DFT results

In₂GeSiO₇ (Cm) by PBEsol => unit-cell edge length a 6.519 Å, lattice constant b 8.803 Å, cell length c 4.870 Å, ρ 5.364 g/cm^3, average nearest-neighbor distance 1.773 Å, angle between the a and c axes of the conventional cell 101.5 °
zinc-blende GaBi (F-43m) by LDA => density of states within about 0.2 eV of the Fermi energy 0.080 states/eV per atom, isotropic shear modulus μ (Hill approximation) 24.63 GPa, aggregate Young's modulus Y (VRH) 62.74 GPa, single-crystal elastic constant C11 68.90 GPa, single-crystal elastic constant C12 34.89 GPa, single-crystal elastic constant C44 31.57 GPa
ordered LiCd₀.₅Zn₀.₅P (R3m), -2% biaxial strain in the (0001) plane by PET-OMAD-S (machine-learned potential) => ΔE vs. the undeformed cell 6.331 meV per atom, mean biaxial stress (tension positive) -3.124 GPa
rhombohedral Sb (R3̄m), at 2 GPa by PBEsol => unit-cell edge length a 4.289 Å, cell length c 10.81 Å, ρ 7.044 g/cm^3, average nearest-neighbor distance 2.917 Å, shortest bond length from Sb to its first coordination sphere 2.917 Å, longest Sb–X distance (X = first-shell neighbor) 2.917 Å [lab value: Sb (A7, R-3m) at ambient pressure: a = 4.301, c = 11.222 Å; Sb (rhombohedral, R-3m) at ambient pressure: density 6.7 g/cm³ (293 K)]
Mg₄Zn₃O₇ (R3m), at 8 GPa by mBJ => direction-averaged hole mass mh (harmonic mean) 1.579 m0
AuLi₇O₄ (R3̄m), at 16 GPa by PBE => unit-cell edge length a 5.723 Å, cell length c 13.26 Å, ρ 4.100 g/cm^3, average nearest-neighbor distance 1.714 Å, shortest bond length from Au to its first coordination sphere 2.001 Å, longest Au–X distance (X = first-shell neighbor) 2.001 Å
ScRu₃Fe₃P₄ (P6̄m2) by PBE => largest single-site spin moment (m_max) 0.810 μB
ordered Sn₀.₅Ge₀.₂₅Si₀.₂₅O₂ (Pm) by PBEsol => average electron effective mass 0.24 m0
GeTi₃O₈ (C2) by PBE => V/N 24 Å^3/atom
low cristobalite (SiO₂), +1.5% biaxial strain in the (001) plane by r2SCAN => εs 4 [lab value: unstrained SiO2 (cristobalite, P41212): static permittivity 3.81 (ceramic, microwave frequency)]
ordered Hg₀.₂₅Cd₀.₇₅S₀.₅Se₀.₅ (P3m1), +2% biaxial strain in the (0001) plane by PBE => ΔE vs. the undeformed cell 5.699 meV per atom, mean biaxial stress (tension positive) 1.583 GPa
pyrochlore Lu₂Zr₂O₇ (Fd3̄m) by SevenNet-0 (machine-learned potential) => isotropic shear modulus μ (Hill approximation) 83.85 GPa, aggregate Young's modulus Y (VRH) 216.7 GPa, single-crystal elastic constant C11 314.2 GPa, single-crystal elastic constant C12 104.0 GPa, single-crystal elastic constant C44 72.05 GPa